Computed values

| formula | space group | system | functional | result |
|---|---|---|---|---|
| Tl2CuAsO4 | P21 | - | r2SCAN | calculated largest Eg near the Fermi energy 1.948 eV; calculated energy gap between occupied and unoccupied states 1.948 eV |
| Cs2BaThS4 | P2/m | neutral S_Th center, supercell size: 32 atoms | HSE06 | calculated largest Eg near the Fermi energy 1.693 eV; calculated energy gap between occupied and unoccupied states 1.693 eV |
| (11-20) Co3Al surface | P-6m2 | slab thickness = 6.4 Å | PBEsol | workfunction 4.43 eV |
| Mo7CrN8 | P3m1 | - | PBEsol+DMFT | largest screened d-shell local moment in the paramagnetic phase 0.428 μB; largest unscreened (instantaneous) d-shell local moment 1.909 μB |